Formula & Space group & System & Functional & Result \\
\hline
Ni2SnP2 & Cmcm, orthorhombic & - & DFT (PBE) & volume 16.8 Å³ per atom \\
GaAl3P4 & Pmm2 & - & hybrid DFT (HSE06) & calculated band gap 0.00 eV \\
SnSi11 & Cm, monoclinic & under uniaxial strain of -2.25% in the [001] direction & GFN1-xTB (tight binding) & hole mass (harmonic mean over directions) 0.268 m_e; energy relative to the unstrained cell 4.355 meV/atom; uniaxial stress, positive in tension -2.752 GPa \\
Pt2PdTiSi3Ge & Pm, monoclinic & - & DFT (PBEsol) & shortest distance from Pd to its first shell of neighbours 2.420 Å; longest distance from Pd to its first shell of neighbours 3.003 Å \\